LC-ωPBE-D3(BJ)/SMD//B3LYP-D4 with no outer waters run on aqueous conversion of [CoI(H2O)5]⁺ (octahedral, quartet) to [CoI(H2O)4]⁺ (trigonal bipyramidal, quartet), stoichiometry completed with H₂O(l) (remark: not checked against measurements) finished: change in standard Gibbs free energy at 25 °C = 8.9 kJ mol⁻¹
r²SCAN-D4/SMD//B3LYP-D4 with no outer waters run on the aqueous conversion of [CuF3(H2O)]⁻ (square planar, doublet) to [CuF3(H2O)2]⁻ (square pyramidal, doublet), balanced by liquid water (remark: not checked against measurements) finished: change in standard Gibbs free energy at 25 °C = 3.5 kJ mol⁻¹
r²SCAN-D4/SMD//B3LYP-D4 with no outer waters run on conversion of singlet octahedral [Ca(NH3)(OH)(H2O)4]⁺ to singlet trigonal bipyramidal [Ca(NH3)(OH)(H2O)3]⁺ in aqueous solution, stoichiometry completed with H₂O(l) (remark: not checked against measurements) finished: change in standard Gibbs free energy at 25 °C = 17.5 kJ mol⁻¹
r²SCAN-D4/SMD//B3LYP-D4 with no outer waters run on aqueous conversion of [SiF4(H2O)2] (octahedral, singlet) to [SiF4] (tetrahedral, singlet), stoichiometry completed with H₂O(l) (remark: not checked against measurements) finished: change in standard Gibbs free energy at 25 °C = 12.7 kJ mol⁻¹
ωB97M-V/SMD//B3LYP-D4 with no outer waters run on the aqueous conversion of [B(C6H4O2)(OH)2]⁻ (tetrahedral, singlet, ligand bound by 2 phenolic O) to [B(C6H5O2)(OH)3]⁻ (tetrahedral, singlet, ligand bound by 1 phenolic O, protonated at phenolic O), balanced by liquid water; ligand, in any protonation state: catecholate (remark: not checked against measurements) finished: change in standard Gibbs free energy at 25 °C = 29.9 kJ mol⁻¹
PBE0-D3(BJ)/SMD//B3LYP-D4 with no outer waters run on aqueous conversion of [Cu(P2O7)(H2O)4]²⁻ (octahedral, doublet, ligand bound by 2 phosphoryl O) to [Cu(HP2O7)(OH)(H2O)2]²⁻ (square pyramidal, doublet, ligand bound by 2 phosphoryl O, protonated at phosphoryl O), balanced by liquid water; ligand, in any protonation state: pyrophosphate (remark: not checked against measurements) finished: change in standard Gibbs free energy at 25 °C = 8.1 kJ mol⁻¹
LC-ωPBE-D3(BJ)/SMD//B3LYP-D4 with no outer waters run on aqueous conversion of [RuO3(OH)2]²⁻ (trigonal bipyramidal, triplet) to [RuO4]²⁻ (tetrahedral, triplet), stoichiometry completed with H₂O(l) (remark: not checked against measurements) finished: change in standard Gibbs free energy at 25 °C = 16.9 kJ mol⁻¹
ωB97M-V/SMD//B3LYP-D4 with no outer waters run on aqueous conversion of [In(C3H4N2)(OH)(H2O)4]²⁺ (octahedral, singlet, ligand bound by 1 ring N, protonated at ring N) to [In(C3H4N2)(OH)(H2O)5]²⁺ (pentagonal bipyramidal, singlet, ligand bound by 1 ring N, protonated at ring N), balanced by liquid water; ligand, in any protonation state: pyrazole (remark: not checked against measurements) finished: change in standard Gibbs free energy at 25 °C = 16.6 kJ mol⁻¹